Task: estimate the result of a mean-field microkinetic model on RPBE//rev-vdW-DF2 (worse than guessing on published processes) for Ru grown by thermal ALD on Ru(101̄5) with the Ru(cymene)(chd)/O₃/H₂ sequence (doses: 10 Pa for 2 s then 100 Pa for 10 s then 100 Pa for 10 s, with 5 s purges, chd: 1,3-cyclohexadiene, cymene: p-cymene) (remark: this model missed its lab check; every site acts as a step edge in the model; the precursor already loosens a ligand as it lands; the model has no sink for the precursor's carbon, so any that stays limits growth; etching; that may be false, as this functional puts deposition too far uphill; the outcome rests on a by-product's vapour pressure, which is very unsure; etching may be this functional's error).
Answer: net Ru atom uptake per ALD cycle at 400 °C -7500 atoms/nm²

Task: estimate the result of a mean-field microkinetic model on r2SCAN+rVV10//rev-vdW-DF2 (worse than guessing on published processes) for thermal ALD of RuSi on Ru/Si-terminated CsCl-type RuSi(110) from Ru(Me-amd)2(CO)2, then SiH3N(CH3)2 (doses: 10 Pa for 2 s then 100 Pa for 10 s, with 5 s purges, Me-amd: N,N'-dimethylacetamidinate) (remark: this model missed its lab check; growth from the precursor alone may be false; the model has no sink for the precursor's carbon, so any that stays limits growth; self-limited growth, off the film's composition, with solid C favoured).
Answer: net Ru atom uptake per ALD cycle at 400 °C 2.0 atoms/nm² and net Si atom uptake per ALD cycle at 400 °C 3.0 atoms/nm²